compound; symmetry; case; method; remark; result
diamond-cubic germanium; -; Au_Ge defect, at the measured lattice, charge -2, spin 1/2, about Cs symmetry, nucleus: Ge with 4 Ge at 2.45 to 2.46 Å, 4.05 Å from the atom with the most spin, mean of 2 alike; DD-PBE0 on HSE06 geometries; sensitive to the k-mesh; net spin on the atom (in its Voronoi cell) 0.031 electrons
gaseous SiS; -; name: silicon monosulfide; binary-encounter-Bethe (BEB) theory on G0W0 levels//ωB97X-D3(BJ); not checked against measurements; "total electron-impact ionization cross section at 12 eV 0.704 Å²; total electron-impact ionization cross section at 15 eV 2.14 Å²; total electron-impact ionization cross section at 20 eV 4.19 Å²; total electron-impact ionization cross section at 30 eV 6.48 Å²; total electron-impact ionization cross section at 50 eV 7.67 Å²; total electron-impact ionization cross section at 70 eV 7.52 Å²"
Ta2N (ditantalum nitride); P-31m; Br diffusing interstitially, in the fastest direction, within the (001) plane, under 1 bar each of HBr and H2, as if the solution stayed dilute and no compound formed; r2SCAN + harmonic transition-state theory; "not checked against measurements; the lowest interstitial has a host atom off its site, which may take a high barrier to reach; in the undisturbed crystal it would dissolve less, bind to vacancies more strongly and perhaps move faster; the small cell strains the interstitial, raising its energy; the small cell strains the saddle, raising its energy; reaching this path from the most stable site may cost more"; "log10 of the permeability in atoms/(m s) (100 °C) -103.3; log10 of the permeability in atoms/(m s) (400 °C) -50.2; log10 of the permeability in atoms/(m s) (800 °C) -25.5"
amorphous In-Zn oxide (In:Zn = 1:1); -; "O atom (bonded to 1 In and 2 Zn; 2.76 Å from the defect) at interstitial H (charge -1; as H on metal; nearest metals In at 1.8 Å, In at 2.7 Å, Zn at 2.9 Å, In at 2.9 Å and Zn at 3.5 Å)"; LAK on r2SCAN geometries; "such values missed their lab check; a learned potential made the glass; the structure isn't a minimum in HSE06; usually not the lowest form at this charge"; quadrupole coupling C_Q of ¹⁷O 3.55 MHz